crystal	symmetry	system	method	remark	d_min(H–O), q = +1 [Å]
alpha-NbO2	I41/a	hydrogen at an interstitial site (H_i)	DD-RSH-CAM	this charge state isn't settled	0.96